Calculated properties

Si0.5Ge0.5(100)(2×1) with one H at each end of every dimer, after taking up 2.4 × 10¹⁴ HCl/cm², recoil ejection of H from the surface, PKA: H with 1 H–Ge bond to the surface, depth from topmost atom: 1.84 Å, direction: outward normal, cell: 1.22 nm², temperature: 0 K | r²SCAN (remark: Bader's method divides the host's own bonds unreliably) | mean Bader charge on the bonded Ge neighbors before the kick 0.10 e